DFT results

When rutile TiO2 with 1 La for Ti and 1 interstitial Li in 8 formula units (lowest arrangement found, stress-free, space group P1, the ideal rutile cell's axes a ≤ b) is calculated with DFT-LDA (remark: the same calculation in r2SCAN+rVV10 missed its lab check; the rutile cell is partly reconstructed; the cell is polar, so this may be a frozen ferroelectric's response; undoped rutile TiO2 comes out much too soft), the relative weight of the soft mode in the phonon part of the permittivity (E ∥ b) is 0.30.